formula & case & method & d$_{TS}$(P–Ge) of the bond formed in the reaction [Å] & d$_{TS}$(C–Ge) of the bond formed in the reaction [Å] & P–C separation at the saddle point for the bond that breaks [Å] & lower bound for the imaginary normal-mode frequency of the first-order saddle point [cm-1] \\
\hline
Ge(100)-2×1:H, with a single H on every dimer atom & reaction PH2(tBu) → PH2* + tBu* (PH2(tBu) = (tert-butyl)phosphine), slab cell with a surface area of 1.28 nm² & r2SCAN+rVV10 & 2.38 & 2.84 & 2.83 & 172 \\